According to LDA, Ge₂SbGaTe₅ [P3m1] has a density of states within about 0.2 eV of the Fermi level of 0.308 states/eV per atom.
Experimentally, FeRu2Si (Fm-3m) has an ordered moment of 3.7 μB (Heusler, L21/B2, for Fe, 4.2 K). At the r²SCAN level, L21 FeRu₂Si shows a density of states within about 0.2 eV of the Fermi level of 0.454 states/eV per atom, a mean Fermi velocity of 4.165 10⁵ m/s, a spin polarisation near the Fermi level of 74.24 % and a largest spin moment on one atom of 3.192 μB.